Simulation summary

(010)-oriented orthorhombic Cd<sub>2</sub>ZnS<sub>2</sub>Te surface (space group No. 44), 4.2 Å thick film by HSE06 hybrid DFT → mean NN distance 2.430 angstrom, film thickness t from the outermost nuclear positions 5.669 angstrom, shortest interatomic contact 2.333 angstrom
(110)-oriented tetragonal Cu<sub>4</sub>Si surface (space group No. 87), 4.0 Å thick film by r2SCAN meta-GGA → mean NN distance 2.393 angstrom, film thickness t from the outermost nuclear positions 2.718 angstrom, shortest interatomic contact 2.377 angstrom
(111)-oriented cubic SmTl<sub>3</sub> surface (space group No. 221), 5.5 Å thick film by DFT (PBEsol) → mean NN distance 3.188 angstrom, film thickness t from the outermost nuclear positions 2.869 angstrom, shortest interatomic contact 3.165 angstrom
(100)-oriented tetragonal NiCu<sub>2</sub>Si surface (space group No. 119), 7.2 Å thick film by r2SCAN meta-GGA → mean NN distance 2.367 angstrom, film thickness t from the outermost nuclear positions 5.445 angstrom, shortest interatomic contact 2.287 angstrom